crystal; space group; case; functional; remark; result
disodium peroxide; Cmce; (1 1 0) surface, 8.6 Å film; N12-SX; -; calculated lowest direct band-gap energy E_dir 3.090 eV
Cu2 Ni1 Zn3; P4/mmm; -; r2SCAN; -; "unit-cell parameter a 2.665 Å; unit-cell edge length c 10.32 Å; crystal density 8.645 g/cc; avg. NN distance r_NN 2.536 Å; shortest interatomic distance 2.493 Å"
barium gallate; Cc; Ga-site Al (site 1 of 2), 1 in 8; HSE06; -; ΔE_sub -2.83 eV
N1 Ta3 Zn2; P4132; N-site P, 1 in 4; HSE06; -; calculated electronic gap between occupied and empty levels 0.000 eV
Os2 U1; P63/mmc; (10-10) surface, 14.0 Å film; optPBE-vdW; doubtful: it includes the strain energy of another functional's geometry; specific surface energy 2.62 J/m^2
Sc5AuAl4; P4/mmm; neutral Sc vacancy (site 3 of 3), 40-atom cell, from the pure elements; LDA; doubtful: it includes the strain energy of another functional's geometry; formation enthalpy 1.63 eV
Al3 Ge2 Sc1 Se2; I4/mmm; -; PBEsol; -; formation energy from the elements -0.40 eV atom⁻¹
Ca2 Pt3 Si4 Zn1; P-4m2; neutral interstitial Si, 40-atom cell, from the pure elements; PET-OMAD-S (machine-learned potential); -; formation enthalpy 2.49 eV